DFT results

BaLaO6TlW in F-43m / HSE06 / calculated direct band gap 3.83 eV
CsSrTaO4 in Cmcm / HSE06 / calculated direct band gap 4.20 eV / density 7.21 g/cm^3
BeCaH4O4 in Cc / r²SCAN+rVV10 / calculated direct band gap 5.25 eV
Rb2AgFeBr6 (rubidium silver iron bromide) in I4/m / r²SCAN+rVV10 / calculated direct band gap 0.58 eV